Computed values

Formula & Case & Method & Remark & Result \\
\hline
gaseous 1,4-C6H4F2 & name: 1,4-difluorobenzene & r²SCAN-D4//ωB97X-D3(BJ) & - & adiabatic ionization energy 8.83 eV \\
gaseous RuMeF & name: fluoro(methyl)ruthenium & B2GP-PLYP-D3(BJ)//ωB97X-D3(BJ) & not checked against measurements & adiabatic ionization energy 8.50 eV; vertical electron affinity 1.73 eV \\
gaseous c-C4F7 & name: heptafluorocyclobutyl radical & PBE0-D3(BJ)//ωB97X-D3(BJ) & - & adiabatic ionization energy 10.20 eV \\
gaseous Fe(CO)3(NH3) & name: amminetricarbonyliron & ωB97M-V//ωB97X-D3(BJ) & not checked against measurements; a ground state's spin is unsure & adiabatic ionization energy 6.07 eV \\
gaseous Rh(NO) & name: nitrosylrhodium & PBE0-D3(BJ)//ωB97X-D3(BJ) & not checked against measurements & adiabatic ionization energy 7.90 eV; vertical electron affinity 0.90 eV; adiabatic electron affinity 0.95 eV; anion vertical detachment energy 1.03 eV \\
gaseous GaBr2(C2H4) & name: dibromo(ethylene)gallium & ωB97M-V//ωB97X-D3(BJ) & not checked against measurements & adiabatic ionization energy 6.91 eV \\
gaseous SbH(SH) & name: hydrido(sulfanyl)antimony & ωB97M-V//ωB97X-D3(BJ) & not checked against measurements & adiabatic ionization energy 7.80 eV \\
gaseous SiHBrI2 & name: bromodiiodosilane & PBE0-D3(BJ)//ωB97X-D3(BJ) & not checked against measurements & adiabatic ionization energy (the cation is rearranged) 9.18 eV; vertical electron affinity 0.26 eV; adiabatic electron affinity 1.47 eV; anion vertical detachment energy 2.68 eV \\
gaseous SiClBrI & name: bromochloroiodosilyl radical & r²SCAN-D4//ωB97X-D3(BJ) & - & adiabatic ionization energy 7.63 eV \\
gaseous AlMe2(NEt2) & name: (diethylamido)dimethylaluminium & B2GP-PLYP-D3(BJ)//ωB97X-D3(BJ) & not checked against measurements & adiabatic ionization energy 7.47 eV \\
gaseous 1,2,4,5-C6H2F4 & name: 1,2,4,5-tetrafluorobenzene & r²SCAN-D4//ωB97X-D3(BJ) & - & adiabatic ionization energy 8.92 eV \\
gaseous SiHFBr & name: bromofluorosilyl radical & B2GP-PLYP-D3(BJ)//ωB97X-D3(BJ) & - & adiabatic ionization energy 7.88 eV \\